Calculated properties

When SnCoSc in Pnma, no. 62 is calculated with r2SCAN+DMFT at 600 K with a fixed double counting (remark: with mostly assumed scattering), the DMFT-calculated S²/ρ in the PM phase at 600 K is 0.1 μW/(cm K²) and the paramagnetic DMFT electronic thermal conductivity at 600 K is 9.2 W/mK. When MnPt6Cu in Fm-3m is calculated with r2SCAN+DMFT at 600 K with a fixed double counting (remark: with mostly assumed scattering), the DMFT-calculated S²/ρ in the PM phase at 600 K is 6.2 μW/(cm K²) and the paramagnetic DMFT electronic thermal conductivity at 600 K is 54.0 W/mK. When Pt$_5$Mn in Cmmm, no. 65 is calculated with r2SCAN+DMFT at 600 K with a fixed double counting (remark: with mostly assumed scattering), the DMFT-calculated S²/ρ in the PM phase at 600 K is 0.0 μW/(cm K²) and the paramagnetic DMFT electronic thermal conductivity at 600 K is 43.4 W/mK. We ran r2SCAN+DMFT at 600 K with a fixed double counting on NiCrTe4 in C2/m (remark: with mostly assumed scattering) and found that its DMFT-calculated S²/ρ in the PM phase at 600 K is 0.0 μW/(cm K²) and its paramagnetic DMFT electronic thermal conductivity at 600 K is 16.7 W/mK. We ran r2SCAN+DMFT at 600 K with J = 1.2 eV and a fixed double counting on Heusler MnNi$_2$Sb in Fm$\bar{3}$m, no. 225 (j: 1.2, double counting: fixed, bands: r2scan, kelvin: 600) (remark: sensitive to the assumed scattering) and found that its DMFT-calculated S²/ρ in the PM phase at 600 K is 3.6 μW/(cm K²).